First-principles data

Task: estimate the RPBE on rescaled rev-vdW-DF2 geometries result for the P_Rh substitutional defect 0.5 Å beneath the Si-terminated MnP-type RhSi(011) surface (axes b < a < c, P relaxes off the site) (remark: the same calculation in rev-vdW-DF2 missed its lab check on pure metals; reference state: a whole plane shifted sideways, so it may depend on the slab's size).
Answer: energy change on moving the impurity to this site from an equivalent site 3.3 Å below the surface -1.21 eV

Task: estimate the RPBE on rescaled rev-vdW-DF2 geometries result for Al substituting for one Co atom at a depth of 0.1 Å in Co/Si-terminated CoSi(100) (remark: the same calculation in rev-vdW-DF2 missed its lab check on pure metals).
Answer: energy change on moving the impurity to this site from an equivalent site 4.3 Å below the surface -1.13 eV